[r²SCAN] Cu at the Σ13 symmetric tilt grain boundary of hcp Ru with boundary plane (31-40) and tilt axis [0001], substituted for Ru where the boundary is most open, one solute atom per 0.83 nm² of grain boundary (remark: this method missed its lab check): segregation energy from a substitutional site in bulk Ru (negative if bound) = -0.45 eV
[HISS] diamond-cubic Ge [Fd-3m], Bi on Ge's site next to a vacancy of Ge, net spin 2 μB at charge -1 and 1 μB at charge -2 (remark: the spin is unsure; such barriers missed their lab check, and real ones can be far lower): Marcus capture barrier (electron capture at charge -1) = 0.28 eV, Marcus capture barrier (hole capture at charge -2) = 0.53 eV
[PBEsol ΔSCF on r2SCAN+rVV10 geometries] a-SiO2 with OH coverage of 4.1 nm⁻², C atom (in C7H20NSi, which has no bond to the surface; bonded to 2 H, N and C; one of 2 alike) of reacted SiMe3(NEt2) (turned into C7H20NSi (with H from the slab, with no bond to the surface)), at a coverage of 0.69/nm² (remark: not checked against measurements; one small patch, and a learned potential made the glass; the surface is metastable, as it has a lower form; other products may be lower): core-level C 1s binding-energy shift (relative to C bonded to 2 H, N and C in gaseous SiMe3(NEt2)) = 0.86 eV
[optB88-vdW//rev-vdW-DF2] Cl-covered CoSi(100) surface with Co/Si termination (atomic Cl adlayer), surface cell area 1.17 nm² (remark: not checked against measurements): mean formation energy per adsorbate (0.9 per nm², against Cl2(g)) = -2.04 eV, mean formation energy per adsorbate (3.4 per nm², against Cl2(g)) = -2.05 eV, mean formation energy per adsorbate (5.1 per nm², against Cl2(g)) = -2.03 eV, mean formation energy per adsorbate (6.0 per nm², against Cl2(g)) = -1.92 eV, mean formation energy per adsorbate (6.8 per nm², against Cl2(g)) = -1.85 eV
[ωB97X-D3(BJ)] gaseous Ru(Me-amd)(CO)2⁺, singlet, cation of: dicarbonyl(N,N'-dimethylacetamidinato)ruthenium (remark: a ground state's spin is unsure): shortest Ru-N distance (center to ligand) = 1.944 Å, longest Ru-N distance (center to ligand) = 2.084 Å, shortest Ru-C distance (center to ligand) = 1.835 Å, longest Ru-C distance (center to ligand) = 1.949 Å, C-Ru-C angle = 91 degrees, smallest C-Ru-N angle = 93 degrees
[transition-state theory on optB88-vdW//r2SCAN+rVV10] amorphous Si3N4 with 4.3 NH2 and 4.3 NH per 100 Å² of surface, reaction Ru(chd)(CO)3 → RuC9H8O3(NH2)* (in which the surface's Si-N bond parts, with what it took from the surface in brackets; Ru(chd)(CO)3 = tricarbonyl(1,3-cyclohexadiene)ruthenium), in-plane cell area 1.16 nm², pressure of the gas 10 Pa (remark: r2SCAN+rVV10 missed its lab check on sticking probabilities; its edge-sharing tetrahedra may be unusually reactive; one patch of a glass that a learned potential made; the slab has a lower form; with estimated vibrations): log10 of the rate constant of the reaction from the adsorbed state in s⁻¹ (250 °C) = -5.5
[RPBE//rev-vdW-DF2] the reaction Al(CH3CH(CH2)CH3)2(acac)* → Al(CH3CH(CH2)CH3)2* + acac* on Al/Sc-terminated Al3Sc(111), acac: acetylacetonate (remark: DFT didn't follow the whole path; the reactant is unbound in this method, so this means little): activation barrier from the adsorbed reactant = 0.38 eV
[harmonic transition-state theory on r2SCAN+rVV10//rev-vdW-DF2] the reaction CHCHCCHO* + O* → CHCHCCO* + OH* on Ir(111) (remark: the same calculation in rev-vdW-DF2 missed its lab check on barriers): log10 of the forward rate constant in s⁻¹ (200 °C, per site at unit coverages) = -7.3, log10 of the forward rate constant in s⁻¹ (300 °C, per site at unit coverages) = -3.7, log10 of the forward rate constant in s⁻¹ (400 °C, per site at unit coverages) = -1.2, log10 of the backward rate constant in s⁻¹ (300 °C, per site at unit coverages) = -2.2
[r²SCAN] non-crystalline InGaZnO4, O atom (bonded to 2 In and 2 Ga; 2.58 Å from the defect) at an O vacancy holding one H (charge +1; as H on metal; the missing O was bonded to 1 In, 1 Ga and 1 Zn; nearest metals Ga at 2.0 Å, In at 2.3 Å, Zn at 2.5 Å, Ga at 2.8 Å and Ga at 3.2 Å) (remark: not checked against measurements; a learned potential made the glass; without the cell's charged background, about 0.2 eV higher per unit of positive charge; with the core hole its sign may differ): initial-state O 1s binding-energy shift (relative to its element's mean in the defect-free film) = 0.60 eV, initial-state O 1s binding-energy shift (relative to the same atom without the defect) = 0.10 eV
[HSE] wurtzite Al0.75Sc0.25N with 2.08% Lu on the cation sublattice, zero stress, one Al35Sc12LuN48 special quasirandom structure (SQS), single-domain (remark: not checked against measurements): piezoelectric constant e33 = 2.25 C/m², piezoelectric constant e31 = -0.70 C/m², piezoelectric constant e15 = -0.27 C/m², piezoelectric constant e31,f of a clamped film = -1.90 C/m²
[a collision-limit estimate on PBE0-D3(BJ)] gas-phase reaction Hf(OH)(OMe)3 → Hf(OH)(OMe)2 + OMe (remark: not checked against measurements): log10 of an upper bound on the high-pressure rate constant in s⁻¹ (200 °C) = -32.3, log10 of an upper bound on the high-pressure rate constant in s⁻¹ (300 °C) = -23.3, log10 of an upper bound on the high-pressure rate constant in s⁻¹ (400 °C) = -17.0
[RPBE//rev-vdW-DF2] SiF2I adsorbed on the silicon-terminated (021) face of the C49 polymorph of TiSi2 (a axis shortest, b axis longest) (remark: the same calculation in rev-vdW-DF2 missed its lab check; a pose with a barely broken bond is lower; some starts fell apart, so it may be short-lived): formation energy (against HF(g), SiH4(g), HI(g) and H2(g)) = -3.04 eV
[HISS] O interstitial in amorphous In-Ga-Zn-O (In:Ga:Zn = 4:1:1), site relaxing to a peroxide at q = 0, first O: d(O–In) = 2.16, 2.18 Å, second O: d(O–Zn) = 2.07 Å, d(O–In) = 2.32, 2.40 Å (remark: a learned potential made the glass; not checked against measurements, and a related check on crystals missed; one site in one model): transition level below conduction band (0/-2) = 1.36 eV, transition level above valence band (0/-2) = 1.90 eV
[scalar-relativistic PBE0] pair of neutral In and Cs atoms in vacuum, lowest electronic state found, relative to the separated-atom limit (remark: not checked against measurements): interaction energy (1.4 Å apart) = 63.64 eV, interaction energy (1.5 Å apart) = 44.91 eV, interaction energy (1.6 Å apart) = 31.93 eV, interaction energy (1.8 Å apart) = 16.32 eV, interaction energy (2 Å apart) = 8.352 eV, interaction energy (2.2 Å apart) = 4.167 eV
[RPBE] Pd-doped Cu Σ5 (310)[001] symmetric tilt grain boundary (fcc), 1 solute atom per 0.81 nm² (remark: the same calculation in r2SCAN missed its lab check): segregation energy from a substitutional site in bulk Cu (negative if bound) (most stable site) = -0.34 eV
[GGA-PBEsol] anatase cell of 8 TiO2 units in which aluminum replaces 2 of the titanium atoms and fluorine replaces 2 of the oxygen atoms, most stable arrangement identified, P2221 cell fully relaxed at 0 GPa, ideal anatase axis convention with a ≤ b (remark: the same calculation in r2SCAN+rVV10 missed its lab check): soft-mode frequency along a = 233 cm-1, soft-mode frequency along b = 233 cm-1, soft-mode frequency along c = 286 cm-1, soft-mode share of the ionic permittivity along a = 0.14, soft-mode share of the ionic permittivity along b = 0.14, soft-mode share of the ionic permittivity along c = 0.26
[rev-vdW-DF2//r2SCAN+rVV10] AlN(0001) with 3/4 ML NH2 and 1/4 ML NH3 on the top-layer Al atoms, reaction N-H* + Hf(NEtMe)4 → N-Hf(NEtMe)3* + HNEtMe (Hf(NEtMe)4 = tetrakis(ethylmethylamido)hafnium), 1.00 nm² supercell (remark: not checked against measurements; the polar slab has an unscreened field): reaction energy (from the separated reactants to the adsorbed products) = 0.05 eV, reaction energy (from the separated reactants to the separated products) = 0.38 eV, reaction energy (from the separated reactants to the separated products, with the surface annealed) = -1.06 eV, desorption energy of the gaseous product = 0.33 eV
[ωB97M-V with measured sublimation enthalpies and rev-vdW-DF2's formation energy of the solid] reaction 7 AlH3(N(CH3)3)(g) + Ti(CH3)Cl3(g) → Al3Ti(s) + AlH2(CH3)(g) + 3 AlH2Cl(g) + 7 N(CH3)3(g) + 13/2 H2(g) (remark: this method missed its lab check): reaction enthalpy at 298 K = 2.13 eV
[r²SCAN] Ru9Zn7Sb8 [Fm-3m], geometry optimized at the r²SCAN level: product ρλ of resistivity and mean free path (constant mean free path) = 38.5 ×10⁻¹⁶ Ω m²
[scalar-relativistic MP2] an isolated pair of neutral Mg and Nb atoms, lowest electronic state found, relative to the separate atoms (remark: not checked against measurements): interaction energy (2.6 Å apart) = -0.360 eV
[ωB97M-V/C-PCM//B3LYP-D4] aqueous Si–N bond cleavage in Si(NHSiH3)2F-NHSiH3 (Si3N4 cluster model) by H2O with the assistance of NH3, extra explicit waters: 3, etchant: 1 M, mechanism: associative (remark: this method missed its lab check): Gibbs energy of the reactant complex relative to the separated reactants (25 °C) = 32.9 kJ/mol, Gibbs energy of the first transition state relative to the separated reactants (Si-O forms and H transfer, 25 °C) = 58.5 kJ/mol, Gibbs energy of the first intermediate relative to the separated reactants (adduct, 25 °C) = 25.8 kJ/mol, Gibbs energy of the second transition state relative to the separated reactants (H transfer, 25 °C) = 46.8 kJ/mol, Gibbs energy of the second intermediate relative to the separated reactants (adduct, 25 °C) = 21.0 kJ/mol, Gibbs energy of the third transition state relative to the separated reactants (Si-N breaks, 25 °C) = 23.5 kJ/mol
[PBE0-D3(BJ)//ωB97X-D3(BJ)] reactant-side complex (gas-phase ligand exchange, Nb(CH3)3Cl2 + AlCl3 → Nb(CH3)2Cl3 + Al(CH3)Cl2), spin-zero state (remark: not checked against measurements): enthalpy at 298 K relative to the separated reactants = -71.0 kJ/mol
[r²SCAN] amorphous In-Ga-Zn oxide (In:Ga:Zn = 1:3:6) (remark: a learned potential made the glass): share of Zn atoms with coordination number 3 = 4 %, share of Zn atoms with coordination number 4 = 80 %, share of Zn atoms with coordination number 5 = 15 %, share of Zn atoms with coordination number 6 = 1 %
[HSE06-D3(BJ)//r2SCAN+rVV10] H-covered Si(110), reaction SnH4(g) + H* → SnH3* + H2(g) (exchange with a surface group; the molecule's Sn atom gives one of its own H atoms to the leaving group, and takes the surface's) at a surface Si atom, 1.25 nm² cell (remark: not checked against measurements): activation barrier (from the adsorbed state) = 2.08 eV, transition-state energy (relative to the separated reactants) = 1.82 eV, reverse barrier (from the adsorbed products) = 2.43 eV, overall barrier (largest rise from any state to a later one, desorption included) = 2.08 eV